Computed values

Q: What does GGA-PBEsol give for the band of the C-C stretch of CH3 bonded to C (the 3rd highest in wavenumber of 3 such; 2 modes per cell) at the reacting site after the step O-H* + Mo(NtBu)2(NMe2)2 → O-Mo(NtBu)2(NMe2)* + HNMe2 on (101) surface of α-cristobalite SiO2 with 4.9 Q³ silanols/nm² (simulation cell of 1.6 nm²) (remark: such values missed their lab check in r2SCAN+rVV10; the product may have lower forms)?
A: The intensity-weighted harmonic frequency ΣI_iω_i/ΣI_i is 803 cm^-1.

Task: estimate the r2SCAN + T-matrix result for Rh on Zn's site in wurtzite ZnO (space group P63mc) (neutral, 3 unpaired electrons) (remark: not checked against measurements; leaves out scattering by the defect's spin or reorientation).
Answer: lowest resonant phonon-scattering frequency, sharp or broad, from the scattering phase shifts 1.8 THz

Task: estimate the r2SCAN+rVV10 result for one Zr atom on free-standing monolayer 1H-MoS2 with Re in place of one Mo (remark: this method missed its lab check; a lower state that displaces an atom of the sheet isn't counted).
Answer: E_sheet + E_free atom − E_sheet+atom at the most stable site 3.61 eV, lowest-energy-site energy with respect to bulk zirconium 2.35 eV and energy of the most strongly bound site measured from the adatom state on the pristine sheet -0.65 eV

Task: estimate the r2SCAN+rVV10 result for the etch step (*Br)(*P)GaBr2 → the surface without it + GaBr3(g) (GaBr3 leaving; once the site has reacted with 3 Br2) on bare (110) facet of GaP (cell area 1.25 nm²) (remark: not checked against measurements; no saddle was found).
Answer: barrier height 1.14 eV and highest overall barrier between any state and a later state, with the desorption step counted 1.14 eV

Q: What does r2SCAN on HSE06 geometries give for a Pt-for-Al substitution (Pt_Al) in wurtzite AlN (space group P6_3mc, #186) (charge -1, spin 1, about Cs symmetry, nucleus: N with 4 Al at 1.90 to 1.91 Å, 3.05 Å from the atom with the most spin)?
A: The Voronoi spin population of the atom is 0.045 electrons.

Task: estimate the optB88-vdW//rev-vdW-DF2 result for chd adsorbed on Ru(0001) precovered with 1.9 chd per nm² (1.59 nm² cell, chd: 1,3-cyclohexadiene) (remark: the same calculation in rev-vdW-DF2 missed its lab check on clean surfaces).
Answer: E_ads (negative if bound) -1.89 eV

Q: What does transition-state theory with Eckart tunneling on PBE0-D3(BJ)//ωB97X-D3(BJ) give for the gas-phase reaction MoH2Cp2 + Si(OCH3)(OSiH3)3 → MoH(CH3O)Cp2 + SiH(OSiH3)3 (second reactant: a molecular model of a methoxy group; surface modeled: silica) (remark: not checked against measurements)?
A: The log10 of the high-pressure-limit rate constant (cm³ molecule⁻¹ s⁻¹) at 100 °C is -42.5, the log10 of the high-pressure-limit rate constant (cm³ molecule⁻¹ s⁻¹) at 200 °C is -37.3, the log10 of the high-pressure-limit rate constant (cm³ molecule⁻¹ s⁻¹) at 300 °C is -33.8 and the log10 of the high-pressure-limit rate constant (cm³ molecule⁻¹ s⁻¹) at 400 °C is -31.3.

Task: estimate the PBEsol at r2SCAN's lattice result for F on C's site in C (space group Fd-3m) (charge -2, C1 symmetry, atom: the defect's F, with 1 C as neighbours).
Answer: ωE (stiffest axis, all other atoms clamped) 843 cm^-1

Q: What does PBE0-D3(BJ)/SMD//B3LYP-D4 give for the aqueous cleavage of the Si-O bond of SiF-O at a corner of the cube Si8O12, whose other corners bear H (a cluster model of SiO2) by H3PO4 (3 additional explicit H₂O, etchant at 1 mol L⁻¹, associative reaction path) (remark: this method missed its lab check)?
A: The free energy ΔG of the reaction intermediate referenced to infinitely separated reactants (adduct, 25 °C) is 52.5 kJ/mol and the Gibbs free energy of TS2 (Si–O bond cleavage with 2 H transfers) relative to the separated reactants at 25 °C is 67.1 kJ/mol.

Task: estimate the binary-encounter-Bethe (BEB) theory on G0W0 levels//ωB97X-D3(BJ) result for gaseous C2F3Br (name: bromotrifluoroethylene) (remark: this method missed its lab check).
Answer: total electron-impact ionization cross section at the peak 10.4 Å²

Q: What does r2SCAN meta-GGA give for an O atom (bonded to 3 Ga; 3.44 Å from the defect) (the lower in shift of 2 such) at an O vacancy (charge +2; the missing O was bonded to 3 Ga; nearest metals Ga at 2.1 Å, Ga at 2.2 Å, Ga at 3.0 Å, Ga at 3.1 Å and Ga at 3.3 Å) in Ga2O3 with an amorphous structure (remark: not checked against measurements; a learned potential made the glass; without the cell's charged background, about 0.2 eV higher per unit of positive charge; with the core hole its sign may differ)?
A: The initial-state O 1s binding energy relative to the average for oxygen in the defect-free film is 0.14 eV and the O 1s binding energy shift without final-state effects, relative to the same atom in the absence of the defect is 0.30 eV.

Q: What does PBEsol on HSE06 geometries give for a pair made of a P-for-N substitution and Be in an interstitial position (P_N–Be_i) in wurtzite GaN (charge +1, spin 1/2, about Cs symmetry, nucleus: Ga with 3 N at 1.92 Å and 1 P at 2.24 Å, 4.3 Å from the atom with the most spin) (remark: this charge is never the stable one)?
A: The ⁶⁹Ga quadrupole coupling constant is 26.6 MHz and the Voronoi spin population of the atom is 0.019 electrons.

Task: estimate the ωB97M-V//ωB97X-D3(BJ) result for the gas-phase dissociation LaCl3(NMe3)⁻ → LaCl3⁻ + NMe3 (remark: not checked against measurements).
Answer: dissociation energy at 0 K 0.58 eV

Q: What does B3LYP-D4/C-PCM give for the intermediate in the aqueous cleavage of the Si-O bond of SiH(SiH3)2-OH (a cluster model of silicon) by OH⁻ (3 further explicit waters, etchant at 1 mol/L, associative path; at this point: adduct)?
A: The Si–O distance to the leaving group is 1.860 Å.

Task: estimate the PBEsol at r2SCAN's lattice result for a pair made of H in an interstitial position and H in an interstitial position (H_i–H_i) in zincblende SeZn (charge 0, D2d symmetry, local vibrational mode: the highest of 3, mainly a stretch of H-H).
Answer: harmonic frequency calculated in the 64-atom host supercell with one k-point 3932 cm^-1

Q: What does optB88-vdW on rev-vdW-DF2 geometries give for an ordered monolayer of the sulfonic acid C18H38O3S (R-SO3H → RSO3* + ½ H2, R = octadecyl) on W(110) (clean surface) (coverage 4.04 molecules nm⁻², 2 per surface cell) (remark: not checked against measurements; noisy by about 0.05 eV)?
A: The surface work function prior to functionalisation is 5.08 eV.

Q: What does rev-vdW-DF2 give for the reaction Al(CH3)3* → Al(CH3)2* + CH3* on Rh(111) precovered with 1.9 acac per nm² (1.57 nm² cell, acac: acetylacetonate) (remark: this method missed its lab check on clean surfaces' barriers)?
A: The ETS relative to the gas-phase reactant is -1.88 eV.

Q: What does GGA-PBEsol give for intragranular diffusion of Ti in bulk Mo (remark: the same calculation in r2SCAN missed its lab check)?
A: The ΔE_sub of Ti relative to the most stable Ti state there is 0.00 eV and the energy of the Ti_Mo–v_Mo pair above the most favourable Ti configuration there is 2.99 eV.

Task: estimate the r2SCAN on r2SCAN+rVV10 geometries result for a C atom (bonded to H and 2 C; one of 3 alike) of intact adsorbed NiCp2 on clean CoSi2(111) with the surface stacking sequence Si/Co/Si (θ = 0.91 nm⁻²) (remark: partly dissociated, with a bond stretched by over 18%).
Answer: initial-state Bader charge of C (no core hole) -0.04 e, Bader charge on C in the core-hole state, including the charge of the hole -1.23 e, Bader electrons gained by the adsorbate upon core-hole creation (overestimates the charge transfer) 0.86 and initial-state C 1s CLS range over like atoms (max − min) 0.41 eV

Q: What does r2SCAN+rVV10 give for an N atom (bonded to O and Co) of intact adsorbed Co(CO)3(NO) on amorphous HfO2 surface with OH at an areal density of 6.7 nm⁻² (θ = 0.84 nm⁻²) (remark: one small patch, and a learned potential made the glass)?
A: The nitrogen–oxygen bond length is 1.14 Å, the nitrogen–cobalt bond length is 1.65 Å and the height z (z = 0 at the top heavy atom of the adsorbate-free surface) is -0.1 Å.

Q: What does r2SCAN + harmonic transition-state theory give for an N vacancy near the interface of pseudomorphic Al0.25Ga0.75N on GaN(0001) (4.2 Å into the GaN from interface 1, the Ga face, (0001), of GaN against Al0.25Ga0.75N, total charge +1, reaction: the N vacancy + H2 → 2 H on its cations) (remark: one path at one site in one model; only H's modes are counted; no tunnelling; not checked against measurements)?
A: The hydrogen/deuterium rate ratio of the back reaction at 125 °C is 1.5 and the hydrogen/deuterium rate ratio of the back reaction at 400 °C is 1.4.

Task: estimate the PBEsol on r2SCAN geometries result for Pd in an interstitial position (Pd_i) in MoSi2 (space group I4/mmm, #139) (remark: not checked against measurements; may not be converged with the cell's size).
Answer: heat of solution of Pd from bulk palladium 4.02 eV

Task: estimate the r2SCAN ΔSCF result for Sc on Hf's site next to Y on Hf's site in HfZrO4 (space group Pc) (polar orthorhombic phase, Hf and Zr in alternate (001) planes, charge 0, atom: O with 2 Zr at 2.07 to 2.20 Å, 1 Sc at 2.09 Å and 1 Y at 2.30 Å, 2.1 Å from the defect) (remark: such values missed their lab check).
Answer: ΔEB(O 1s) relative to the same site in the perfect lattice -0.45 eV, O 1s XPS chemical shift vs. the mean of all oxygen sites in the defect-free crystal -0.22 eV, O 1s BE shift due to initial-state effects, relative to the same lattice site in the pristine bulk -0.45 eV and screening contribution to the O 1s binding-energy shift with respect to the corresponding site in the pristine crystal 0.00 eV

Q: What does r2SCAN ΔSCF on HSE06 geometries give for a Ge atom (bonded to 3 Si at 2.38 to 2.40 Å and 1 Ge at 2.43 Å; 3.8 Å from the defect's centre; 0.7 Å into the Si0.5Ge0.5 from the interface) at a Ge vacancy (charge 0; 3.5 Å into the Si0.5Ge0.5 from the interface) in a stack of pseudomorphic Si0.5Ge0.5/Si(001) (remark: atoms' shifts narrowly missed their lab check; one small model of the interface)?
A: The Ge 2p XPS chemical shift relative to the average binding energy inside defect-free Si0.5Ge0.5 is -0.13 eV.